Computed values

| compound | space group | method | polycrystalline longitudinal sound velocity [km/s] | aggregate shear-wave velocity VS [km/s] | ΘD (elastic) [K] |
|---|---|---|---|---|---|
| Zn3CdS2Se2 | Cm | vdW-DF2 | 4.190 | 2.205 | 250.4 |
| Ga3AlSbAs3 | Pm | PET-OMat-S (machine-learned potential) | 4.590 | 2.699 | 303.7 |